Simulation summary

crystal, system, method, remark, lattice constant a [Å], lattice constant c [Å]
"Zn/Si co-substituted AlN in the layered hexagonal phase, kept flat, with cation-site fractions of 16.7% and 16.7%, respectively", "on a wurtzite-phase (0001) template at +2% epitaxial strain, single quasirandom Al32Zn8Si8N48 supercell", DFT (PBEsol), not checked against measurements, 3.167, 4.417